First-principles data

Calculations on trigonal Na2TiBr6 (P-31m, trigonal) with r2SCAN+rVV10 yield a density of 3.81 g/cm³, an energy above competing phases of 60 meV/atom and a cohesive energy of 3.27 eV/atom.
With r2SCAN+rVV10, we obtain for rhombohedral ScInS2 (R-3m, rhombohedral) a density of 4.17 g/cm³, an energy above competing phases of 46 meV/atom and a cohesive energy of 4.77 eV/atom.
With DFT-r2SCAN, we obtain for trigonal ordered LiMg0.5Hg0.5B (P3m1, trigonal) a density of 4.82 g/cm³, a cohesive energy of 3.11 eV/atom and a states at Fermi level of 0.237 per eV per atom.
With r2SCAN+rVV10, we obtain for rhombohedral BaI2 (R3m, rhombohedral) a density of 4.35 g/cm³, an energy above competing phases of 190 meV/atom and a cohesive energy of 3.62 eV/atom. Experimentally, BaI2 (Pnma) has a density of 5.15 g/cm³ (printed as specific gravity) and a cohesive energy of 3.55 eV per atom (heats of formation).
With DFT-r2SCAN, we obtain for triclinic Rb2Pb2Si4O11 (P-1, triclinic) a density of 4.52 g/cm³ and a cohesive energy of 5.54 eV/atom.
Calculations on triclinic PbBi6O4(PO4)4 (P-1, triclinic) with r2SCAN+rVV10 yield a density of 7.55 g/cm³, an energy above competing phases of -24 meV/atom and a cohesive energy of 4.89 eV/atom.
With DFT-r2SCAN, we obtain for KBa2AlTe4 (I-42m) a density of 4.80 g/cm³ and a cohesive energy of 3.67 eV/atom.
Calculations on tetragonal Li4Au2InSn (P-4m2, tetragonal) with DFT-r2SCAN yield a density of 8.00 g/cm³, an energy above competing phases of -1 meV/atom, a cohesive energy of 2.89 eV/atom and a states at Fermi level of 0.26 per eV per atom.
With r2SCAN+D4, we obtain for orthorhombic LuSeF (Cmcm, orthorhombic) a density of 7.43 g/cm³.
With DFT-r2SCAN, we obtain for orthorhombic CaLa3Ni2N2 (Amm2, orthorhombic) a density of 6.22 g/cm³, a cohesive energy of 4.92 eV/atom and a states at Fermi level of 0.463 per eV per atom.
With DFT-r2SCAN, we obtain for hexagonal Mo2CH (P6_3/mmc, hexagonal) a density of 8.40 g/cm³, a cohesive energy of 5.19 eV/atom and a states at Fermi level of 0.439 per eV per atom.
With DFT-PBEsol, we obtain for BaSn(BO3)2 (R-3) a density of 4.83 g/cm³.
Calculations on monoclinic NaSbO2 (C2/c, monoclinic) with DFT-r2SCAN yield a density of 4.75 g/cm³, an energy above competing phases of 13 meV/atom and a cohesive energy of 3.94 eV/atom.
Calculations on tetragonal Pt4Hg2Si (P4/mmm, tetragonal) with DFT-r2SCAN yield a density of 17.14 g/cm³, an energy above competing phases of 83 meV/atom, a cohesive energy of 4.35 eV/atom and a states at Fermi level of 0.27 per eV per atom.
Calculations on tetragonal Nb9S (P4/mmm, tetragonal) (no spin) with DFT-r2SCAN yield a density of 8.27 g/cm³, a cohesive energy of 6.20 eV/atom and a states at Fermi level of 1.061 per eV per atom.
With DFT-r2SCAN, we obtain for tetragonal LiTiPd2 (P4/mmm, tetragonal) a density of 7.67 g/cm³, an energy above competing phases of 6 meV/atom, a cohesive energy of 4.15 eV/atom and a states at Fermi level of 0.73 per eV per atom.
Calculations on hexagonal LuRh3B2 (P6/mmm, hexagonal) with r2SCAN+rVV10 yield a density of 10.96 g/cm³, a cohesive energy of 6.54 eV/atom and a states at Fermi level of 0.354 per eV per atom.
With DFT-r2SCAN, we obtain for Li3IrPd2 (P-3m1) a density of 8.72 g/cm³ and a states at Fermi level of 0.46 per eV per atom.
Calculations on trigonal SrPb2I6 (P321, trigonal) with r2SCAN+rVV10 yield a density of 6.09 g/cm³ and a cohesive energy of 2.95 eV/atom.
With r2SCAN+U, we obtain for Ni2CrO3 (Immm) a density of 6.29 g/cm³ and an energy above competing phases of 257 meV/atom.
With DFT-r2SCAN, we obtain for orthorhombic Ca3In2P4 (Pnnm, orthorhombic) a density of 3.64 g/cm³, an energy above competing phases of -11 meV/atom and a cohesive energy of 3.75 eV/atom.
Calculations on CrSiSe3 (R-3) with r2SCAN+rVV10 yield a density of 4.78 g/cm³, an energy above competing phases of -26 meV/atom and a cohesive energy of 4.00 eV/atom.
With DFT-r2SCAN, we obtain for tetragonal ZrOS (P4/nmm) a density of 5.60 g/cm³, an energy above competing phases of 29 meV/atom and a cohesive energy of 6.60 eV/atom. In experiments on ZrOS (cubic, P213), the density is 4.87 g/cm³.
Calculations on hexagonal AuRhO2 (P6_3/mmc, hexagonal) with DFT-r2SCAN yield a density of 10.85 g/cm³, an energy above competing phases of 58 meV/atom and a cohesive energy of 4.30 eV/atom.
Calculations on monoclinic BiThO2(IO4) (Pc, monoclinic) with r2SCAN+D4 yield a density of 8.35 g/cm³ and an energy above competing phases of 75 meV/atom.
Calculations on cubic CoP3 (Im-3, cubic) with DFT-HSE06 yield a density of 4.50 g/cm³. Experiment gives CoP3 (Im-3) a density of 4.41 g/cm³ (skutterudite, 298 K, X-ray density).
Calculations on TlCoO2 (R-3m) with r2SCAN+U yield a density of 10.19 g/cm³, an energy above competing phases of 239 meV/atom and a states at Fermi level of 0.14 per eV per atom.
With DFT-r2SCAN, we obtain for hexagonal Re6CoGe (P-6m2, hexagonal) a density of 18.55 g/cm³, an energy above competing phases of 159 meV/atom, a cohesive energy of 6.60 eV/atom and a states at Fermi level of 0.55 per eV per atom.
With r2SCAN+rVV10, we obtain for orthorhombic NaAgTe6 (Cmmm, orthorhombic) a density of 6.33 g/cm³, an energy above competing phases of 36 meV/atom, a cohesive energy of 2.63 eV/atom and a states at Fermi level of 0.51 per eV per atom.
With rev-vdW-DF2, we obtain for Ba2Pt (P42/mnm) a density of 6.11 g/cm³, an energy above competing phases of -12 meV/atom and a states at Fermi level of 0.35 per eV per atom.
With DFT-r2SCAN, we obtain for trigonal Cs8Hf4AsF21 (P321, trigonal) a density of 5.03 g/cm³, an energy above competing phases of 37 meV/atom and a cohesive energy of 5.01 eV/atom.
With DFT-r2SCAN, we obtain for rhombohedral NiAl3Ge (R-3m, rhombohedral) a density of 4.15 g/cm³, an energy above competing phases of 291 meV/atom, a cohesive energy of 3.90 eV/atom and a states at Fermi level of 0.43 per eV per atom.